Computed values

According to HISS, B2 Ti3 Zr1 in P1 (P1 order with 46% unlike pairs) (remark: doubtful: it includes the strain energy of another functional's geometry) has an E − E(Cm ordering) of 4.613 meV/atom.

At the LC-ωPBE level, Sb4O2S2TeSe in P-1 (P-1 order with 67% unlike pairs) (remark: doubtful: it includes the strain energy of another functional's geometry) shows an E − E(Cm ordering) of 5.642 meV/atom.

According to HSE, Mg1 S2 Zn1 in Pm has an E − E(Cm ordering) of 2.335 meV/atom.

According to PET-OMAD-S (machine-learned potential), Ge3 Sc4 Si1 in Cm (Imm2 order) has an E − E(Cm ordering) of -0.380 meV/atom.

According to r2SCAN+SOC, As1 Sc4 Se3 Te1 in P$\bar{1}$ (P-1 order with 39% unlike pairs) (remark: doubtful: it includes the strain energy of another functional's geometry) has an E − E(Cm ordering) of -10.48 meV/atom.

According to SevenNet-l3i5 (machine-learned potential), SrLaO4 in C2/m (C2/m order with 54% unlike pairs) has an E − E(Cm ordering) of -13.20 meV/atom.

According to EAM (force field), Co2PdPtNi5 in P-1 (P-1 order with 0% unlike pairs) has an E − E(Cm ordering) of -3.321 meV/atom.

According to HSE, CuCdGaS3 in Cm (P1 order with 57% unlike pairs) has an E − E(Cm ordering) of 11.52 meV/atom.

According to PET-OMAD-S (machine-learned potential), Hg3 Se2 Sn3 Te4 in C2/m (C2/m order with 33% unlike pairs) has an E − E(Cm ordering) of 2.038 meV/atom.

According to r2SCAN+rVV10, HfTaNbWSi2 in Ama2 (remark: doubtful: it includes the strain energy of another functional's geometry) has an E − E(Cm ordering) of 0.288 meV/atom.

According to HSE, Hf1 S2 Se2 Zr1 in P1 (remark: doubtful: it includes the strain energy of another functional's geometry) has an E − E(Cm ordering) of 0.050 meV/atom.

According to HSE, Ag2 Ba1 S3 Se1 Si1 in P2$_1$ has an E − E(Cm ordering) of -0.054 meV/atom.